Calculated properties

reaction Al(acac)(CH3)2* → Al(acac)(CH3)* + CH3* on Rh(111), acac: acetylacetonate
functional: harmonic transition-state theory on r2SCAN+rVV10//rev-vdW-DF2
remark: the same calculation in rev-vdW-DF2 missed its lab check on barriers; a bond is so stretched that an adsorbate may be little more than its pieces; the slab's lower magnetic state isn't used
log10(k_f/s⁻¹) at 200 °C: 12.8
log10(k_f/s⁻¹) at 300 °C: 12.8
log10(k_f/s⁻¹) at 400 °C: 12.8

baddeleyite-type hafnium oxide, Co interstitial, charge +1, spin 1, about Ci symmetry, nucleus: O with 1 Co at 2.04 Å and 3 Hf at 2.11 to 2.15 Å, 2.04 Å from the atom with the most spin, mean of 2 alike
functional: PBEsol on HSE06 geometries
¹⁷O A_iso: -17.1 MHz
uniaxial hyperfine constant b of the oxygen-17 nucleus (A∥ = a + 2b): -4.27 MHz
e²qQ/h for ¹⁷O: 2.01 MHz
spin density integrated over the atom's Voronoi cell: 0.040 electrons